First-principles data

Task: estimate the PBEsol with a finer k-mesh on r²SCAN+rVV10 geometries result for a shorted capacitor of tetragonal (P42/nmc) HfO2 (100) between RuAl(110) electrodes (8 cation planes thick, clamped to the polar phase's lattice, pseudocubic indices, fourfold axis in the plane along the polar phase's long axis, CsCl-type RuAl strained to fit the film, abrupt single-domain model) (remark: not checked against measurements; the film's middle turned polar).
Answer: ΔE vs. the same capacitor with a polar film 20 meV per formula unit